Calculated properties

formula	space group	case	theory	remark	result
free-standing rock-salt (Fm-3m) AlN(100) slab with 8 cation layers	-	cell: 2×2, cell area: 32 Å², H2O uptake: 2 per face per cell	LDA on r²SCAN+rVV10 geometries	not checked against measurements; it may have no barrier to the lower form; only metastable	energy relative to the bulk wurtzite (P63mc) phase and free H2O at 0 K 110.1 meV per cation
Ir diffusion in the Rh bulk	-	-	DFT-PBEsol	the same calculation in r2SCAN missed its lab check	migration barrier of the pair of substitutional Ir and a vacancy on Rh sites 2.42 eV
hexagonal La2O3	-	defect pair of Al replacing La and an O vacancy, charge 0, on the O site with 4 La at 2.37 to 2.45 Å, atom: O with 5 La at 2.38 to 2.87 Å, 3.4 Å from the defect	PBEsol ΔSCF on r²SCAN geometries	such values missed their lab check	core-level O 1s binding-energy shift (relative to the same site in the perfect crystal) -0.27 eV; core-level O 1s binding-energy shift (relative to the mean over O's sites in the perfect crystal) -0.53 eV
wurtzite GaN	P63mc	Cd on Ga's site next to Zn on Ga's site, charge 0, spin 1, about C1 symmetry, nucleus: Zn with 4 N at 2.00 to 2.02 Å, part of the defect, 2.02 Å from the atom with the most spin	hybrid DFT (HSE06)	the isotropic part lacks core polarization	principal ⁶⁷Zn hyperfine value (smallest in size) -15.3 MHz; principal ⁶⁷Zn hyperfine value (middle in size) -19.7 MHz; principal ⁶⁷Zn hyperfine value (largest in size) -25.0 MHz